Computed values

chalcopyrite CuAlSe2, (101) surface plane by r2SCAN => surface energy 0.5 J/m²